Calculated properties

compound & space group & case & functional & remark & result & experiment \\
\hline
tin(II) phosphite & Cc & at 300 K & r2SCAN+rVV10 & - & median free path (heat carriers) 27 nm; median speed (heat carriers) 2.1 km/s; median lifetime (heat carriers) 11 ps & - \\
marcasite-type osmium diphosphide & - & at 300 K & r²SCAN & - & frequency below which heat is carried in 100 nm grains (50%) 124 cm-1; frequency below which heat is carried in 100 nm grains (90%) 326 cm-1 & - \\
YMoN3 & Pmc2_1 & at 600 K & r²SCAN & - & lattice thermal conductivity (a) 4.0 W/(m K); lattice thermal conductivity (b) 3.4 W/(m K); lattice thermal conductivity (c) 2.8 W/(m K) & - \\
Sr3MoO6 & P2_1/c & n-type carriers & HSE06 + spin-orbit coupling & - & Seebeck coefficient at 600 K (doping 1e+18 per cm³) -679 μV/K; Seebeck coefficient at 600 K (doping 1e+19 per cm³) -482 μV/K; Seebeck coefficient at 600 K (doping 1e+20 per cm³) -292 μV/K; Seebeck coefficient at 600 K (doping 1e+21 per cm³) -131 μV/K & - \\
Ca5Sb2Te2 & Cmce & at 300 K & r2SCAN+rVV10 & - & frequency below which heat is carried in 100 nm grains (50%) 44 cm-1; frequency below which heat is carried in 100 nm grains (90%) 134 cm-1 & - \\
Nb2Ru3Sn2 & R3m & at 600 K & r²SCAN & - & cubic forces at classical thermal displacements percent of harmonic 18; four phonon percent of heat carrying phonons scattering 6; tunnelling percent of conductivity 4 & - \\
Zn3BeSe4 & I-42m & electrons & r2SCAN + spin-orbit coupling & - & Seebeck coefficient at 300 K (doping 1e+18 per cm³) -262 μV/K; Seebeck coefficient at 300 K (doping 1e+19 per cm³) -99 μV/K; Seebeck coefficient at 300 K (doping 1e+20 per cm³) -26 μV/K & - \\
iron(III) tantalate & P2/c & - & r2SCAN+U & - & net magnetic moment 0.0 μB/atom & - \\
Pb2SiO4 & P-1 & holes & r2SCAN + spin-orbit coupling & - & Seebeck coefficient at 600 K (doping 1e+18 per cm³) 667 μV/K; Seebeck coefficient at 600 K (doping 1e+19 per cm³) 469 μV/K; Seebeck coefficient at 600 K (doping 1e+20 per cm³) 273 μV/K; Seebeck coefficient at 600 K (doping 1e+21 per cm³) 89 μV/K & - \\
AgInTeS4 & Imma & - & HSE06 + spin-orbit coupling & - & undoped carriers of each sign (600 K) 2.2e+15 per cm³; undoped carriers of each sign (900 K) 1.7e+17 per cm³ & - \\
tin disulfide & R-3m & - & r2SCAN and r2SCAN+rVV10 & - & electronic permittivity 6.70; ionic permittivity 6.40; refractive index 2.59; birefringence 0.465; reflectance below the gap 0.196; electronic polarisability 10.8 Å³ per formula unit & SnS2 (CdI2 type, P-3m1): size of the birefringence 0.69 (single crystal, at 690 nm); SnS2 (P-3m1): electronic permittivity 5.7 (along c, infrared reflectivity), refractive index 2.16 (at 589 nm, least principal value) \\
Ba8Bi4O17 & I4mm & - & r²SCAN & has imaginary modes; without LO-TO splitting & highest zone-center phonon frequency 676 cm-1 & - \\
CsDyS2 & R-3m & n-type carriers & HSE06 & - & Seebeck coefficient at 300 K (doping 1e+18 per cm³) -509 μV/K; Seebeck coefficient at 300 K (doping 1e+19 per cm³) -313 μV/K; Seebeck coefficient at 300 K (doping 1e+20 per cm³) -135 μV/K; Seebeck coefficient at 300 K (doping 1e+21 per cm³) -35 μV/K & - \\
Rb4CdV5O15Cl & P4 & - & r²SCAN & - & refractive indices for light polarised (across c) 1.885; refractive indices for light polarised (along c) 1.667 & - \\
La2ZrO5 & Pnma & - & r²SCAN & - & energy above hull 20 meV/atom; cohesive energy 7.21 eV/atom; density 5.95 g/cm³ & - \\
Bi2OSe2 & Cmc2_1 & - & r2SCAN+rVV10 and r2SCAN & - & mean longitudinal polar phonon 26 meV & - \\